First-principles data

1. gas-phase protolysis MnCp2 + CH3SH → Mn(CH3S)Cp + CpH: ωB97M-V//ωB97X-D3(BJ) (remark: this method missed its lab check on transition metals' reaction enthalpies; a ground state's spin is unsure) H(products) − H(reactants) at 298 K 26.8 kJ/mol, reaction Gibbs free energy (T = 100 °C, p = 1 bar) 18.3 kJ/mol, reaction Gibbs free energy (T = 200 °C, p = 1 bar) 16.3 kJ/mol, reaction Gibbs free energy (T = 300 °C, p = 1 bar) 14.5 kJ/mol, reaction Gibbs free energy (T = 400 °C, p = 1 bar) 12.7 kJ/mol
2. TaN (tantalum nitride) (P-6m2, hexagonal), La on the Ta site (La_Ta), rich limits from the elemental reference phases or the onset of spontaneous vacancy formation, neglecting secondary compound phases: optB86b-vdW on r²SCAN geometries (remark: not checked against measurements; a structure wasn't relaxed in its final electronic state; may not be converged with the cell's size) heat of solution of bulk lanthanum at the Ta-rich limit 4.55 eV, heat of solution of bulk lanthanum at the N-rich limit 1.88 eV
3. α-cristobalite SiO2(101) slab bearing 4.9 single silanols (≡Si-OH) per square nanometer of surface, band of the C-C stretch of CH3 bonded to C (mixed with the rock of CH3 bonded to C; the lower in wavenumber of 2 such; 3 modes per cell) at the reacting site after the step O-H* + Hf(OEt)4 → O-Hf(OEt)3* + EtOH, computational cell 1.6 nm² in area: GGA-PBEsol (remark: such values missed their lab check in r2SCAN+rVV10; the product may have lower forms) intensity-weighted average harmonic wavenumber 910 cm⁻¹
4. monoclinic ZrO2, Cl on the O site adjacent to Al on the Zr site (Cl_O–Al_Zr), charge +1, spin 1/2, on the O site with 3 Zr at a mean 2.09 Å, about C1 symmetry, nucleus: Zr with 7 O at 2.01 to 2.41 Å, 2.17 Å from the atom with the most spin: HSE (remark: this charge is never the stable one; the isotropic part is numerically unsure by about 3 MHz; the isotropic part lacks core polarization) A(⁹¹Zr) principal value (smallest in magnitude) 10.8 MHz, intermediate-magnitude principal value of the ⁹¹Zr hyperfine tensor 11.8 MHz, zirconium-91 principal hyperfine coupling (largest in magnitude) 12.5 MHz
5. aminated monoclinic HfO2(001), with 3.8 bridging NH2 and 3.8 bridging OH per nm², O atom (bonded to Ru, and to Hf of the surface) of intact adsorbed RuO4, coverage 0.95 per nm²: r²SCAN ΔSCF on r²SCAN+rVV10 geometries (remark: not checked against measurements; the surface is metastable, as it has a lower form; less sure, as electrons probably drifted into a level that the hole pulls down) O 1s binding energy shift relative to O bonded to Ru in gas-phase RuO4 -2.60 eV, final-state relaxation contribution to the O 1s chemical shift from oxygen bonded to ruthenium in the free RuO4 molecule -2.24 eV
6. Ga2O3 with an amorphous structure, Ga atom (bonded to 4 O; 2.76 Å from the defect) at an O vacancy (charge +2; the missing O was bonded to 3 Ga; nearest metals Ga at 1.7 Å, Ga at 2.0 Å, Ga at 2.8 Å, Ga at 3.3 Å and Ga at 3.3 Å): HSE06 on r²SCAN geometries (remark: such values missed their lab check; a learned potential made the glass; includes a lasting rearrangement of the glass) ⁷¹Ga quadrupole coupling C_Q (eQV_zz/h) 23.2 MHz
7. adsorbate-free amorphous Al2O3, one impact of a neutral 25 eV Ar atom, θ = 0° from the surface normal, impact parameter b = 0.83 Å (O, depth 1.5 Å) and 1.21 Å (Al, depth 1.9 Å), T_slab = 0 K, depth = 0 at the topmost host atom, negative above: r²SCAN molecular dynamics (remark: one trajectory, not a mean; a learned potential made the glass) projectile kinetic energy Ek at time 48.3 fs 1.29 eV, projectile kinetic energy Ek at time 86.6 fs 0.82 eV, projectile kinetic energy Ek at time 136.4 fs 2.00 eV, projectile kinetic energy Ek at time 154.8 fs 2.56 eV, projectile kinetic energy Ek at time 173.2 fs 2.82 eV, projectile kinetic energy Ek at time 206.9 fs 2.86 eV
8. gaseous NiPr2, name: diisopropylaminyl radical: G0W0@ωB97X-D3(BJ)//ωB97X-D3(BJ) (remark: not checked against measurements) binding energy of occupied level 1, counted from the highest, with levels of like energy grouped 9.2 eV, binding energy of occupied level 2, counted from the highest, with levels of like energy grouped 9.5 eV, binding energy of occupied level 3, counted from the highest, with levels of like energy grouped 10.1 eV, binding energy of occupied level 4, counted from the highest, with levels of like energy grouped 11.7 eV, binding energy of occupied level 5, counted from the highest, with levels of like energy grouped 12.3 eV, binding energy of occupied level 6, counted from the highest, with levels of like energy grouped 12.6 eV
9. a single In adatom at a B step (with a triangular microfacet) of Rh(111): transition-state theory on r²SCAN+rVV10 with PBEsol's prefactor (remark: this method missed its lab check on barriers; the slab's magnetism may be an artefact; only a scale, as the barrier is under 3 kT) intralayer hop rate per path on the terrace, 100 °C 8.8e+10 s⁻¹, intralayer hop rate per path on the terrace, 250 °C 1.9e+11 s⁻¹, intralayer hop rate per path on the terrace, 400 °C 2.9e+11 s⁻¹
10. RuH(PF3)4* → Ru(PF3)4* + H* on Al/Ru-terminated RuAl(110): rev-vdW-DF2 (remark: this method puts whole depositions too far uphill) reaction energy for separately adsorbed reactants and products -0.45 eV
11. HF2⁻-induced cleavage of the Si-C bond of SiF3-CH2OH in water (cluster model of an as-deposited or plasma-treated low-k film), extra explicit waters: 3, etchant: 1 M, mechanism: associative: ωB97M-V/C-PCM//B3LYP-D4 (remark: this method missed its lab check; no saddle was found, so a constrained structure stands in for it; in ωB97M-V/SMD it lies below a neighboring minimum, so is no barrier from that side) ΔG_TS1 relative to the sum of the isolated reactants (Si–F bond making, T = 25 °C) 26.6 kJ/mol
12. perovskite (SrTiO3)_8 containing 4 Sr-site Ba and 4 Ti-site Zr, 1 SQS cell, unstressed, sp. gr. P1, apc ≤ bpc ≤ cpc, monodomain, 0 K, const. strain: GGA-PBEsol (remark: the same calculation in r2SCAN+rVV10 missed its lab check; the cell is polar, so this may be a frozen ferroelectric's response; omits the quantum motion that keeps real SrTiO3 non-polar) a-axis large-signal dielectric constant κ for a ±1 MV/cm field swing 74.5, induced dipole moment per unit volume along a at 1 MV/cm (stiffer bias polarity) 5.73 μC/cm², energy stored per unit volume at 1 MV/cm along a, in the less easily polarised sense 2.75 J/cm³, P_ind at 1 MV/cm along the more polarizable of +a and −a 7.28 μC/cm², a-axis stored energy density U at 1 MV/cm for the softer polarity 3.79 J/cm³